Calculated properties

WSTe in P-6m2 / PBE+D3(BJ) / volume: 20.5 Å³ per atom